compound & symmetry & case & experiment & method & result \\
\hline
BiOF & R$\bar{3}$m & biaxially strained by -1.2% in the (0001) plane & unstrained BiOF (zavaritskite, P4/nmm): density 9.21 g/cm³ (calculated from X-ray cell) & GGA-PBEsol & a-axis lattice constant 3.918 Å; lattice constant c 20.44 Å; ρ 8.945 g/cc; average nearest-neighbor distance 2.338 Å; smallest first-neighbour distance of bismuth 2.263 Å; longest Bi–neighbour distance in the first coordination sphere 2.806 Å \\
ordered Cd$_{0.75}$Hg$_{0.25}$Te & Cm & biaxially strained by +2% in the (100) plane & - & GGA-PBEsol & a-axis lattice constant 15.00 Å; lattice constant b 4.692 Å; lattice constant c 8.116 Å; ρ 6.197 g/cc; average nearest-neighbor distance 2.820 Å; smallest first-neighbour distance of tellurium 2.817 Å \\
Sc$_{2}$GaN$_{3}$ & C2/m & - & - & GGA-PBE & a-axis lattice constant 16.18 Å; lattice constant b 3.142 Å; lattice constant c 5.457 Å; ρ 5.076 g/cc; average nearest-neighbor distance 2.189 Å; angle between the a and c axes of the conventional cell 108.0 ° \\
GeBi$_{2}$Sb$_{2}$Se$_{7}$ & P3m1 & - & - & rVV10 & a-axis lattice constant 4.159 Å; lattice constant c 22.55 Å; ρ 6.326 g/cc; average nearest-neighbor distance 2.896 Å; smallest first-neighbour distance of antimony 2.856 Å; longest Sb–neighbour distance in the first coordination sphere 3.074 Å \\